When a neutral Sc vacancy (next to 12 Al, 1 Hf and 3 Sc) in Sc3HfAl8 (P3m1) (36-atom cell, from the pure elements) is calculated with LDA (remark: doubtful: it includes the strain energy of another functional's geometry), the energy of formation is 2.91 eV.
We ran HSEsol on the (100) surface of LiAgMoO4 (I-4) (7.6 Å film) and found that its E_vac − E_CBM is 3.71 eV.
We ran PBEsol on Ti5IrGa2 (I4/mmm) and found that its lowest q = 0 optical phonon frequency ν_opt (minus sign if imaginary) is 116.5 cm⁻¹.
When ordered Sn₀.₅Si₁.₅S₃ (R3, no. 146) is calculated with LDA, the orientationally averaged effective hole mass (harmonic average) is 0.655 mₑ.
We ran r2SCAN on the GeWZr (0 0 1) surface (Pnma, no. 62) (film thickness 12.4 Å) and found that its E_vac − EF is 4.23 eV.
When Hf2Pt4Se8Te3S (P1) is calculated with r2SCAN+D3(BJ) (remark: doubtful: it includes the strain energy of another functional's geometry), the enthalpy of mixing ΔH_mix from the Cm end members HfPt₂Se₄Te₂ and HfPt₂Se₄S₂ is 27.76 meV per atom.
We ran PET-MAD-S 1.6 (machine-learned potential) on B₆LuMgSc (P-6m2, no. 187) and found that its E_form is -0.64 eV atom⁻¹.
We ran r2SCAN+D3(BJ) on O substituting for S in 2H-TaS2 (P63/mmc) (1 in 16) (remark: doubtful: the cells may differ in a second way, such as a distortion that only some of them made, so their differences needn't come from the stated change) and found that its density of electronic states g(E) within roughly 0.4 eV on either side of the Fermi level is 0.569 states/eV per atom.
We ran PBEsol on CrRbSe₂ (R3m, no. 160) and found that its bulk elastic modulus is 49 GPa.
When CoNi₅V₂ (I4/mmm, no. 139) is calculated with r2SCAN (remark: doubtful), the theoretical density is 8.611 g/cc, the mean NN distance is 2.476 angstrom, the length of lattice vector a is 4.951 angstrom, the c-axis lattice parameter is 7.147 angstrom, the Co–neighbour distance averaged over the 12 closest atoms is 2.493 angstrom and the Ni–neighbour distance averaged over the 12 closest atoms is 2.493 angstrom.
We ran PBEsol on a lithium dopant on a palladium site in Pd₂Y₃Zn (P4/mmm, no. 123) (1 in every 8 substituted) and found that its density of electronic states g(E) within roughly 0.4 eV on either side of the Fermi level is 0.703 states/eV per atom.
We ran PET-MAD-S 1.6 (machine-learned potential) on Zn4CdIn3Ga4 (I4mm) and found that its E_form is 0.06 eV atom⁻¹.